Calculated properties

[HSE] TaCaCsS4 (P21/m, no. 11): computed least direct gap = 3.49 eV, computed band gap with spin-orbit coupling = 3.42 eV, computed least direct gap with spin-orbit coupling = 3.49 eV
[r2SCAN+rVV10] C7H4CuN4O3 (P-1, no. 2): formation energy = -0.15 eV/atom
[HSE] ZnCeAsN (R-3m, no. 166): computed least direct gap = 0.90 eV, computed band gap with spin-orbit coupling = 0.80 eV
[r²SCAN] NpMgSr2S5 (Cmc21, no. 36): energy above hull = 31 meV/atom, cohesive energy = 4.79 eV/atom, density = 4.51 g/cm³, formation energy with spin-orbit coupling = -2.071 eV/atom